Calculated properties

Calculations on Cu (fcc) sigma-7 (321)[$\bar{1}$11] symmetric tilt grain boundary with S solute (solute coverage of one atom per 0.96 nm²) with r2SCAN (remark: not checked against measurements) yield a segregation energy to the free surface, referenced to a substitutional solute in bulk Cu, most favourable site on either fracture surface (negative favours segregation) of -2.56 eV.